DFT results

With r2SCAN, we obtain for Y2Rh4GaB3C2 (space group Amm2) an E_form of -0.55 eV atom⁻¹.
With SevenNet-l3i5+D3(BJ) (machine-learned potential), we obtain for LaFCl2 (space group R3m) a maximum zone-centre phonon frequency ω_max of the modelled cell of 357.5 cm⁻¹.